DFT results

An I atom (bonded to Hf, and to Ta of the surface; one of 4 alike) of intact adsorbed HfI4 on bare cubic TaN(100), distorted (coverage 0.65 per nm²) was studied in RPBE ΔSCF on r²SCAN+rVV10 geometries (remark: not checked against measurements; the thin slab distorts; the surface is metastable, as it has a lower form; the slab is probably too thin, so it may be 0.4 eV off), where its core-level I 3d5/2 binding-energy shift (relative to I bonded to Hf in gaseous HfI4, after adding the adsorbate-free surface's work function) equals -2.59 eV.